| crystal | symmetry | system | theory | result |
|---|---|---|---|---|
| LaLuCu2O5 | Cm, No. 8 | - | HSE06 hybrid DFT | electronic density of states near the Fermi level (within about 0.4 eV) 0.165 states/eV per atom |
| V3W | Fm-3m, No. 225 | neutral W monovacancy, W-rich case, periodic cell with 32 atoms | GGA-PBEsol | defect formation energy 3.42 eV |